Relaxed structures from a DFT study of Pd on Si's site at the 90° Shockley partial in Si (Fd-3m)

They can include metastable forms and reference structures, such as a clean host or a free molecule. Learned potentials proposed many of the starting structures, and made any amorphous part.

The defect in the dipole's cell (PdSi575, charge -2), relaxed in r2SCAN:
576
Lattice="18.8602 -18.9094 0.0129 21.0645 18.9094 -0.0214 0 0 15.3992" pbc="T T T"
Si 19.64 -16.151 0.017
Si 21.828 -15.352 0.018
Si 15.079 -12.986 0.011
Si 21.738 -12.995 0.013
Si 17.298 -12.198 0.013
Si 23.923 -12.167 0.012
Si 10.552 -9.863 0.011
Si 17.266 -9.832 0.011
Si 23.897 -9.826 0.008
Si 19.49 -9.051 0.01
Si 19.52 -6.689 0.011
Si 26.121 -6.708 0.001
Si 8.256 -5.887 0.009
Si 15.07 -5.892 0.005
Si 21.747 -5.903 0.01
Si 28.334 -5.947 0.017
Si 28.369 -3.612 0.033
Si 15.168 -3.527 0.004
Si 21.853 -3.542 0.009
Si 3.671 -2.761 0.02
Si 17.442 -2.753 0.006
Si 24.086 -2.757 0.006
Si 17.744 -0.404 0.015
Si 1.076 0.394 0.033
Si 19.985 0.396 0
Si 27.099 2.64 -0.002
Si 20.274 2.746 0.009
Si 34.03 2.735 0.009
Si 7.342 2.789 0.001
Si 13.748 2.895 0.018
Si 22.53 3.532 0.013
Si 15.958 3.609 0.009
Si 36.236 3.557 -0.009
Si 29.384 5.796 0.019
Si 16.017 5.945 0.011
Si 22.63 5.892 0.007
Si 31.62 6.65 -0.004
Si 18.229 6.713 0.005
Si 24.879 6.658 0.014
Si 24.898 9.03 0.005
Si 11.642 9.066 -0.006
Si 18.245 9.061 0.007
Si 13.842 9.845 0.029
Si 20.455 9.849 0
Si 27.133 9.819 0.015
Si 20.414 12.206 -0.002
Si 27.101 12.196 0
Si 16.001 12.963 -0.008
Si 22.625 12.991 -0.004
Si 22.526 15.351 -0.006
Si 18.075 16.142 -0.009
Si 30.545 -2.769 0.127
Si 3.342 -0.401 0.082
Si 7.628 0.426 0.071
Si 29.421 3.394 0.088
Si 13.806 12.183 0.065
Si 13.35 0.614 0.264
Si 30.947 -0.463 0.557
Si 11.136 0.616 1.255
Si 33.181 -0.558 1.653
Si 11.718 -3.425 1.805
Si 10.582 2.868 1.76
Si 16.319 -16.143 1.939
Si 18.52 -15.349 1.942
Si 18.421 -12.992 1.937
Si 25.026 -12.961 1.923
Si 13.925 -12.213 1.935
Si 20.626 -12.205 1.936
Si 20.592 -9.851 1.933
Si 13.913 -9.834 1.928
Si 27.187 -9.818 1.909
Si 22.797 -9.058 1.935
Si 29.404 -9.088 1.93
Si 9.433 -9.046 1.941
Si 16.146 -9.043 1.938
Si 29.392 -6.768 1.938
Si 16.175 -6.672 1.941
Si 22.821 -6.714 1.935
Si 9.433 -6.642 1.928
Si 18.419 -5.899 1.938
Si 25.029 -5.941 1.928
Si 11.685 -5.824 1.868
Si 25.105 -3.604 1.93
Si 4.827 -3.54 1.948
Si 18.523 -3.537 1.942
Si 20.773 -2.751 1.933
Si 33.684 -2.839 1.918
Si 14.056 -2.7 1.908
Si 27.784 -0.58 1.925
Si 21.059 -0.4 1.917
Si 23.333 0.375 1.871
Si 37.686 0.403 1.915
Si 23.651 2.724 1.921
Si 4.076 2.759 1.933
Si 16.974 2.758 1.938
Si 19.203 3.545 1.935
Si 25.958 3.451 1.924
Si 32.792 3.481 1.917
Si 6.228 3.606 1.905
Si 12.715 3.732 1.922
Si 26.012 5.836 1.923
Si 19.303 5.901 1.93
Si 32.768 5.859 1.915
Si 12.737 6.039 1.932
Si 14.95 6.748 1.935
Si 21.53 6.691 1.929
Si 8.344 6.769 1.863
Si 28.273 9.008 1.935
Si 14.948 9.077 1.946
Si 21.557 9.053 1.927
Si 23.784 9.836 1.926
Si 17.147 9.858 1.929
Si 17.102 12.203 1.926
Si 23.752 12.203 1.923
Si 19.297 12.994 1.921
Si 25.976 13.003 1.925
Si 19.19 15.346 1.913
Si 21.381 16.142 1.914
Si 21.062 18.502 1.925
Si 31.564 -5.945 2.015
Si 27.304 -2.856 1.958
Si 7.052 -2.709 1.956
Si 14.532 -0.372 2.01
Si 4.476 0.411 2.001
Si 16.75 0.403 1.962
Si 30.589 2.562 2.001
Si 28.275 6.604 1.959
Si 31.5 -3.606 2.084
Si 6.789 -0.342 2.107
Pd 29.875 0.343 2.396
Si 11.234 -0.342 3.463
Si 34.187 0.345 3.66
Si 9.471 3.684 3.696
Si 26.09 -9.068 3.842
Si 12.777 -9.028 3.845
Si 12.792 -6.63 3.825
Si 10.656 -2.649 3.753
Si 24.333 -0.416 3.818
Si 36.517 -0.407 3.776
Si 26.585 0.29 3.753
Si 1.092 0.401 3.843
Si 33.986 2.719 3.819
Si 13.69 2.784 3.828
Si 22.543 3.528 3.842
Si 36.209 3.532 3.838
Si 22.641 5.894 3.846
Si 9.453 6.008 3.765
Si 31.61 6.633 3.847
Si 24.893 6.664 3.84
Si 18.234 9.043 3.848
Si 24.916 9.044 3.843
Si 27.156 9.848 3.85
Si 20.404 12.195 3.845
Si 27.145 12.242 3.844
Si 22.614 12.981 3.844
Si 22.508 15.339 3.838
Si 18.077 16.156 3.831
Si 19.646 -16.148 3.867
Si 21.832 -15.346 3.869
Si 15.068 -13.007 3.856
Si 21.735 -12.995 3.862
Si 17.289 -12.213 3.861
Si 23.927 -12.197 3.858
Si 10.549 -9.876 3.862
Si 23.891 -9.854 3.857
Si 17.264 -9.847 3.858
Si 19.487 -9.062 3.859
Si 19.52 -6.701 3.858
Si 26.095 -6.741 3.855
Si 28.31 -6.026 3.866
Si 15.054 -5.867 3.864
Si 21.742 -5.91 3.858
Si 8.319 -5.808 3.862
Si 28.321 -3.72 3.877
Si 21.848 -3.554 3.856
Si 34.775 -3.582 3.86
Si 15.127 -3.49 3.87
Si 8.306 -3.392 3.853
Si 3.646 -2.77 3.862
Si 24.071 -2.767 3.851
Si 17.421 -2.74 3.867
Si 3.326 -0.409 3.868
Si 17.727 -0.391 3.922
Si 13.432 0.426 3.901
Si 20 0.394 3.872
Si 27.061 2.629 3.856
Si 20.286 2.746 3.855
Si 7.298 2.891 3.856
Si 29.412 3.332 3.904
Si 15.907 3.557 3.857
Si 29.374 5.763 3.905
Si 15.995 5.911 3.858
Si 18.212 6.691 3.852
Si 11.645 6.776 3.853
Si 11.637 9.096 3.859
Si 13.847 9.842 3.871
Si 20.444 9.838 3.85
Si 13.817 12.17 3.895
Si 15.999 12.981 3.854
Si 30.42 -2.76 4.04
Si 7.704 0.6 4.122
Si 29.8 -0.515 4.607
Si 9.908 0.607 5.124
Si 27.65 -0.634 5.604
Si 10.449 2.851 5.628
Si 11.707 -3.434 5.739
Si 33.364 -0.421 5.712
Si 37.673 0.392 5.694
Si 25.918 3.491 5.747
Si 8.359 6.747 5.715
Si 21.084 18.508 5.737
Si 16.301 -16.155 5.784
Si 18.508 -15.36 5.792
Si 18.414 -13.001 5.789
Si 25.025 -12.947 5.796
Si 13.939 -12.207 5.781
Si 20.621 -12.212 5.789
Si 20.585 -9.858 5.787
Si 13.915 -9.831 5.768
Si 27.196 -9.83 5.762
Si 9.428 -9.051 5.786
Si 22.791 -9.067 5.781
Si 29.401 -9.065 5.797
Si 16.149 -9.047 5.781
Si 16.179 -6.68 5.778
Si 22.81 -6.724 5.785
Si 29.396 -6.745 5.806
Si 9.431 -6.65 5.784
Si 25.016 -5.956 5.78
Si 31.592 -5.978 5.84
Si 18.423 -5.905 5.782
Si 11.678 -5.831 5.762
Si 4.811 -3.557 5.777
Si 25.072 -3.626 5.786
Si 18.531 -3.545 5.781
Si 27.272 -2.913 5.788
Si 20.78 -2.752 5.78
Si 33.679 -2.781 5.78
Si 7.021 -2.712 5.768
Si 14.015 -2.694 5.818
Si 21.073 -0.402 5.788
Si 4.316 0.404 5.818
Si 16.592 0.409 5.846
Si 23.316 0.391 5.759
Si 23.629 2.74 5.772
Si 4.081 2.769 5.781
Si 16.962 2.752 5.785
Si 19.199 3.538 5.776
Si 32.854 3.505 5.78
Si 6.237 3.627 5.8
Si 12.663 3.585 5.754
Si 12.706 5.93 5.762
Si 19.301 5.898 5.776
Si 25.993 5.865 5.77
Si 32.784 5.878 5.768
Si 28.247 6.647 5.788
Si 14.917 6.706 5.781
Si 21.532 6.682 5.771
Si 14.931 9.049 5.792
Si 21.556 9.044 5.771
Si 28.26 9.034 5.783
Si 17.14 9.827 5.772
Si 23.784 9.824 5.769
Si 17.105 12.171 5.763
Si 23.747 12.191 5.765
Si 19.294 12.991 5.767
Si 25.968 12.987 5.766
Si 19.194 15.349 5.756
Si 21.387 16.144 5.762
Si 31.547 -3.652 5.874
Si 6.524 -0.377 5.881
Si 14.269 -0.333 5.947
Si 30.641 2.66 5.879
Si 31.185 0.356 6.233
Si 9.812 -0.374 7.31
Si 10.403 -2.682 7.596
Si 26.729 0.321 7.572
Si 34.493 0.363 7.596
Si 9.467 3.674 7.587
Si 9.445 5.996 7.641
Si 19.644 -16.152 7.715
Si 21.831 -15.351 7.717
Si 15.071 -12.999 7.71
Si 21.741 -12.993 7.713
Si 17.292 -12.204 7.714
Si 23.925 -12.164 7.712
Si 10.547 -9.87 7.713
Si 17.261 -9.839 7.711
Si 23.9 -9.823 7.709
Si 12.782 -9.054 7.695
Si 19.486 -9.054 7.711
Si 26.107 -9.04 7.687
Si 12.811 -6.668 7.674
Si 19.516 -6.693 7.712
Si 26.127 -6.701 7.702
Si 8.254 -5.886 7.707
Si 15.067 -5.896 7.705
Si 21.743 -5.904 7.71
Si 28.34 -5.933 7.727
Si 28.383 -3.589 7.735
Si 34.791 -3.625 7.677
Si 8.179 -3.513 7.697
Si 15.166 -3.529 7.704
Si 21.845 -3.544 7.713
Si 3.67 -2.762 7.716
Si 17.439 -2.754 7.706
Si 24.077 -2.757 7.705
Si 17.743 -0.404 7.714
Si 24.425 -0.41 7.655
Si 36.708 -0.407 7.659
Si 1.078 0.393 7.721
Si 19.985 0.396 7.695
Si 20.274 2.746 7.704
Si 27.028 2.681 7.668
Si 34.014 2.703 7.704
Si 7.342 2.788 7.7
Si 13.75 2.895 7.716
Si 29.341 3.425 7.729
Si 22.53 3.533 7.698
Si 36.223 3.544 7.701
Si 15.96 3.61 7.706
Si 29.36 5.821 7.714
Si 16.018 5.947 7.707
Si 22.628 5.894 7.701
Si 31.608 6.637 7.693
Si 11.65 6.739 7.683
Si 18.231 6.713 7.702
Si 24.877 6.659 7.697
Si 24.897 9.03 7.699
Si 11.645 9.061 7.691
Si 18.245 9.061 7.701
Si 13.848 9.833 7.723
Si 20.456 9.847 7.696
Si 27.13 9.823 7.707
Si 20.414 12.204 7.692
Si 27.098 12.199 7.698
Si 16.012 12.949 7.686
Si 22.625 12.989 7.692
Si 22.525 15.349 7.688
Si 18.091 16.137 7.685
Si 3.343 -0.402 7.775
Si 7.627 0.425 7.77
Si 13.818 12.167 7.75
Si 30.594 -2.835 7.852
Si 13.351 0.613 7.963
Si 31.153 -0.6 8.403
Si 11.137 0.616 8.953
Si 33.349 -0.601 9.389
Si 11.716 -3.424 9.505
Si 10.583 2.867 9.46
Si 16.329 -16.146 9.636
Si 18.528 -15.346 9.64
Si 18.426 -12.989 9.636
Si 25.027 -12.963 9.622
Si 13.896 -12.258 9.634
Si 20.632 -12.199 9.635
Si 13.891 -9.865 9.627
Si 20.599 -9.843 9.632
Si 27.188 -9.823 9.608
Si 16.131 -9.064 9.637
Si 29.406 -9.098 9.627
Si 9.43 -9.043 9.639
Si 22.806 -9.044 9.634
Si 29.399 -6.78 9.634
Si 16.164 -6.687 9.64
Si 22.833 -6.694 9.633
Si 9.432 -6.638 9.627
Si 18.41 -5.907 9.638
Si 25.048 -5.912 9.627
Si 11.684 -5.823 9.567
Si 25.135 -3.56 9.63
Si 4.824 -3.539 9.647
Si 18.513 -3.543 9.642
Si 33.743 -2.896 9.631
Si 20.763 -2.753 9.634
Si 14.055 -2.699 9.608
Si 21.039 -0.4 9.623
Si 27.596 -0.435 9.596
Si 23.307 0.386 9.58
Si 37.713 0.402 9.604
Si 23.629 2.735 9.622
Si 4.078 2.757 9.632
Si 16.976 2.76 9.637
Si 32.733 3.377 9.623
Si 19.207 3.546 9.634
Si 25.925 3.481 9.619
Si 6.229 3.604 9.604
Si 12.717 3.729 9.621
Si 32.72 5.795 9.616
Si 19.304 5.902 9.629
Si 25.994 5.858 9.623
Si 12.74 6.036 9.63
Si 14.954 6.743 9.634
Si 21.532 6.69 9.628
Si 8.345 6.765 9.562
Si 28.265 9.027 9.634
Si 14.953 9.071 9.644
Si 21.556 9.052 9.626
Si 23.784 9.833 9.624
Si 17.152 9.851 9.628
Si 17.11 12.195 9.625
Si 23.75 12.201 9.622
Si 19.303 12.989 9.62
Si 25.973 13.004 9.624
Si 19.2 15.34 9.611
Si 21.388 16.14 9.613
Si 21.08 18.501 9.619
Si 31.59 -6.007 9.718
Si 27.352 -2.793 9.66
Si 7.049 -2.709 9.654
Si 14.533 -0.371 9.71
Si 4.471 0.409 9.699
Si 16.752 0.405 9.662
Si 30.379 2.644 9.719
Si 28.254 6.628 9.652
Si 31.565 -3.683 9.779
Si 6.786 -0.343 9.805
Si 29.79 0.338 10.02
Si 11.234 -0.341 11.162
Si 34.289 0.343 11.378
Si 9.471 3.681 11.395
Si 26.09 -9.072 11.539
Si 12.775 -9.031 11.544
Si 12.79 -6.631 11.522
Si 10.655 -2.648 11.452
Si 24.3 -0.406 11.536
Si 36.583 -0.41 11.482
Si 1.092 0.4 11.548
Si 26.524 0.356 11.502
Si 33.996 2.707 11.521
Si 13.691 2.784 11.528
Si 36.216 3.533 11.529
Si 9.453 6.005 11.464
Si 31.611 6.633 11.549
Si 24.913 9.046 11.549
Si 20.405 12.194 11.549
Si 27.141 12.247 11.545
Si 22.615 12.979 11.546
Si 22.508 15.338 11.541
Si 18.099 16.147 11.537
Si 19.651 -16.148 11.565
Si 21.835 -15.346 11.568
Si 15.069 -13.01 11.554
Si 21.737 -12.994 11.56
Si 17.291 -12.213 11.558
Si 23.928 -12.197 11.556
Si 10.547 -9.872 11.559
Si 23.891 -9.854 11.555
Si 17.264 -9.848 11.557
Si 19.488 -9.06 11.557
Si 19.52 -6.7 11.556
Si 26.091 -6.745 11.551
Si 28.306 -6.044 11.554
Si 15.052 -5.868 11.563
Si 21.744 -5.905 11.556
Si 8.318 -5.805 11.561
Si 28.322 -3.737 11.565
Si 34.806 -3.609 11.582
Si 15.125 -3.491 11.57
Si 21.846 -3.549 11.553
Si 8.304 -3.39 11.552
Si 3.645 -2.77 11.564
Si 24.072 -2.761 11.551
Si 17.417 -2.74 11.568
Si 3.326 -0.409 11.571
Si 17.724 -0.39 11.626
Si 13.432 0.427 11.601
Si 19.997 0.396 11.583
Si 20.285 2.748 11.56
Si 26.998 2.689 11.583
Si 7.297 2.889 11.555
Si 22.543 3.532 11.557
Si 15.909 3.558 11.558
Si 29.357 5.824 11.608
Si 15.996 5.911 11.561
Si 22.638 5.897 11.552
Si 18.213 6.691 11.554
Si 24.889 6.666 11.554
Si 11.646 6.77 11.551
Si 18.235 9.043 11.552
Si 11.641 9.088 11.558
Si 13.856 9.822 11.577
Si 20.446 9.836 11.552
Si 27.151 9.854 11.554
Si 13.835 12.145 11.61
Si 16.015 12.959 11.562
Si 30.457 -2.873 11.713
Si 29.332 3.429 11.667
Si 7.701 0.599 11.822
Si 29.891 -0.623 12.204
Si 9.906 0.606 12.824
Si 27.701 -0.625 13.257
Si 10.448 2.85 13.328
Si 11.707 -3.433 13.438
Si 33.424 -0.417 13.393
Si 37.682 0.395 13.42
Si 8.358 6.745 13.413
Si 16.307 -16.151 13.48
Si 18.513 -15.357 13.487
Si 18.417 -12.998 13.486
Si 25.025 -12.948 13.495
Si 13.945 -12.202 13.478
Si 20.624 -12.209 13.486
Si 20.588 -9.853 13.485
Si 13.918 -9.827 13.467
Si 27.195 -9.832 13.459
Si 22.795 -9.063 13.479
Si 29.402 -9.07 13.491
Si 9.429 -9.047 13.486
Si 16.152 -9.045 13.479
Si 29.396 -6.751 13.499
Si 16.181 -6.678 13.477
Si 22.815 -6.716 13.482
Si 9.431 -6.647 13.482
Si 31.594 -5.986 13.54
Si 18.424 -5.903 13.481
Si 25.024 -5.947 13.476
Si 11.678 -5.83 13.461
Si 4.811 -3.556 13.48
Si 25.083 -3.612 13.479
Si 18.531 -3.544 13.479
Si 27.293 -2.91 13.473
Si 20.78 -2.751 13.482
Si 33.68 -2.784 13.477
Si 7.021 -2.712 13.47
Si 14.015 -2.693 13.518
Si 21.077 -0.402 13.497
Si 4.313 0.404 13.521
Si 16.59 0.41 13.548
Si 23.324 0.39 13.495
Si 23.63 2.741 13.492
Si 4.08 2.769 13.482
Si 16.961 2.753 13.486
Si 19.199 3.539 13.481
Si 25.919 3.491 13.516
Si 32.867 3.514 13.475
Si 6.237 3.626 13.499
Si 12.662 3.585 13.455
Si 12.706 5.93 13.464
Si 19.301 5.899 13.479
Si 25.992 5.866 13.49
Si 32.791 5.886 13.47
Si 14.917 6.704 13.487
Si 21.532 6.683 13.478
Si 28.244 6.653 13.517
Si 14.932 9.045 13.504
Si 21.556 9.045 13.475
Si 28.26 9.04 13.486
Si 17.141 9.824 13.479
Si 23.784 9.825 13.475
Si 17.108 12.167 13.479
Si 23.746 12.192 13.469
Si 19.296 12.99 13.473
Si 25.968 12.988 13.47
Si 19.198 15.349 13.47
Si 21.39 16.144 13.468
Si 21.09 18.508 13.45
Si 31.548 -3.662 13.603
Si 6.523 -0.377 13.583
Si 14.266 -0.332 13.647
Si 30.644 2.692 13.562
Si 31.248 0.387 13.778
Si 9.812 -0.374 15.01
Si 10.404 -2.683 15.296
Si 26.85 0.263 15.329
Si 34.455 0.381 15.327
Si 9.467 3.676 15.288
Si 9.444 5.999 15.342
Si 12.788 -9.047 15.394
Si 26.104 -9.044 15.384
Si 12.814 -6.663 15.372
Si 34.769 -3.608 15.393
Si 8.18 -3.513 15.397
Si 24.494 -0.417 15.36
Si 36.677 -0.403 15.373
Si 11.648 6.744 15.384
